According to AM05, TlMnF6 [R-3, rhombohedral] has an electronic density of states near the Fermi level (within about 0.2 eV) of 0.315 states/eV per atom, a spin polarisation in the vicinity of the Fermi level of 81.37 % and a maximum local spin moment of 3.434 Bohr magnetons.
According to HSE06+BSE, Ca2AuO2I [R-3m] has an exciton binding energy (lowest direct state) of 0.745 eV, a lowest bright exciton energy of 2.933 eV and a n at 589 nm including e–h interaction of 2.357.